First-principles data

Crystal, Case, Method, Remark, Result
(0001) surface of β-Si3N4 with NH2 and NH coverages of 6.0 and 6.0 nm⁻², "N atom (in C4H14N3Ti; bonded to 2 C and Ti; accepting an H bond from N; one of 2 alike) of the adsorbed product of the step N-Ti(NMe2)3* + NH3 → N-Ti(NH2)(NMe2)2* + HNMe2 (earlier: Ti(NMe2)4 binds at N-H and loses NMe2 as HNMe2), adsorbed at a surface density of 0.67 × 10¹⁴ per cm²", r2SCAN on r2SCAN+rVV10 geometries, the product may have lower forms, "Bader charge on N in the ground state -1.27 e; Bader charge on core-ionised N, counting the hole's positive charge -1.20 e; increase in the adsorbate's Bader electron population with the core hole (an overestimate of the charge transfer) 0.18; max–min spread in initial-state N 1s chemical shifts among like atoms 0.08 eV"
OH-terminated amorphous SiO2 (4.1 OH nm⁻²), "N atom (in C7H18NSi, which has no bond to the surface; bonded to H, 2 C and Si; donating an H bond to O) of reacted trimethyl(pyrrolidino)silane (turned into C7H18NSi (with H from the slab, with no bond to the surface)), adsorbed at a surface density of 0.69 × 10¹⁴ per cm²", r2SCAN on r2SCAN+rVV10 geometries, "one small patch, and a learned potential made the glass; the surface is metastable, as it has a lower form; other products may be lower", "Bader charge on N in the ground state -1.43 e; Bader charge on core-ionised N, counting the hole's positive charge -1.30 e; increase in the adsorbate's Bader electron population with the core hole (an overestimate of the charge transfer) 0.10"
bare AlN(10-10), "surface N atom (bonded to H and 3 Al; level with the adsorbate-free surface's top heavy atom; one of 2 alike) beside reacted H2O2 (split into O2 (on Al) and 2 × H (on N)), coverage 1.08 per nm²", r2SCAN on r2SCAN+rVV10 geometries, other products may be lower, "Bader charge on N in the ground state -2.03 e; Bader charge on core-ionised N, counting the hole's positive charge -1.60 e; max–min spread in initial-state N 1s chemical shifts among like atoms 0.15 eV"